DFT results

At the DFT-PBE level, Ru2HfGe (No. 225) shows a magnetic moment of 0.00 μB per atom.
According to the RPA on formation and cohesion (on PBEsol's orbitals), Cs2TlBiBr6 (No. 148) has an ACFDT-RPA formation energy of -1.37 eV per atom and a RPA cohesive energy of 2.58 eV per atom.
At the DFT (r2SCAN) level, CaPtIn (No. 62) shows a compression modulus of 82 GPa.
According to DFT (r2SCAN), NbIn7S2 (No. 187) has a transport spin polarization (negative if minority spins dominate) of 0.0 %.
At the PBE0 level, CsPb2F5 (No. 119) shows a calculated electronic band gap of 5.07 eV.
According to DFT-PBE, MnTe2 (Fd-3m) has a highest magnetic moment on any atom of 3.16 Bohr magnetons, a magnetisation μ_0M of 0.43 T, a spin polarization ratio at the Fermi energy (absolute value) of 43 % and an energy change from FM to the most stable non-FM ordering of 24 meV per magnetic atom. Measurements on MnTe2 (cubic, Pa-3) find an ordered moment of 5 μB (for Mn, 4.2 K).
At the r²SCAN+D4 level, CH3PBr2 (Cm) shows a magnetic moment of 0.00 μB per atom.
At the r²SCAN+rVV10 level, YCu2Br6 (No. 12) (remark: the magnetic order is undecided) shows a magnetic moment of 0.11 μB per atom.
According to DFT (r2SCAN), OsSbTe (No. 14) has a D_calc of 10.82 g/cc and an E_coh of 4.44 eV per atom. In the lab, it shows a density of 10.96 g/cm³ (arsenopyrite type, 298 K, X-ray density).
At the DFT (r2SCAN) level, Ti5Al3 (I4/mmm) shows a magnetic moment of 0.00 μB per atom.
At the DFT (r2SCAN) level, WMnAl4 (P6422) shows a D_calc of 6.43 g/cc, an E_coh of 4.39 eV per atom and a D(E_F) of 0.39 per eV per atom.
At the r²SCAN+rVV10 level, Sb2C6PF9 (No. 6) shows a volume per atom of 14.1 Å^3/atom.
According to r²SCAN+rVV10, MnP9F2 (No. 164) has a volume per atom of 19.3 Å^3/atom.
According to r²SCAN+rVV10, NaCuFe2Se4 (No. 8) has a D_calc of 4.46 g/cc, a signed distance to the hull of all other phases (positive above) of 35 meV atom⁻¹ and an E_coh of 3.76 eV per atom.
At the DFT (r2SCAN) level, LiN (No. 119) shows an E_form of -0.36 eV per atom.
At the hybrid DFT (HSE06) level, Cs2SnI3Br3 (No. 42) shows a calculated minimum direct band gap of 1.17 eV. In experiments on Cs2SnI3Br3 (cubic, Fm-3m), the band gap is 1.43 eV.
According to DFT-PBE, BaYMn2O6 (No. 51) has a magnetic moment of 0.00 μB per atom.
At the hybrid DFT (HSE06) level, SrHSeBr (No. 12) shows a calculated minimum direct band gap of 4.27 eV.
According to r²SCAN+rVV10, ScIrS3 (No. 62) has a D_calc of 6.46 g/cc, a signed distance to the hull of all other phases (positive above) of 134 meV atom⁻¹ and an E_coh of 5.44 eV per atom.
According to DFT-PBEsol, LiVAs (No. 129) has a D_calc of 4.88 g/cc and a D(E_F) of 0.52 per eV per atom.
At the r²SCAN+rVV10 level, Li4AgI5 (No. 160) shows a D_calc of 4.37 g/cc and an E_coh of 2.75 eV per atom.
According to r²SCAN+U, Co2MnWO6 (No. 146) (remark: the magnetic order is undecided) has a highest magnetic moment on any atom of 4.11 Bohr magnetons, a magnetisation μ_0M of 0.00 T and an energy change from FM to the most stable non-FM ordering of -23.3 meV per magnetic atom.
According to DFT (r2SCAN), Cu11O6 (No. 12) has a D_calc of 6.04 g/cc, a signed distance to the hull of all other phases (positive above) of 58 meV atom⁻¹, an E_coh of 4.00 eV per atom and a D(E_F) of 0.50 per eV per atom.
At the DFT (r2SCAN) level, Ca2YF7 (No. 71) shows a compression modulus of 104 GPa.